Within DD-r2SCANH, Mo4Te5S3 (space group Cm, no. 8) (+1.5% [001]/[010] shear strain) is found to have a calculated bandgap of 1.0 eV.